First-principles data

Q: What does DFT-r2SCAN give for PdPuSi3 (I4mm)?
A: The calculated band gap is 0.00 eV.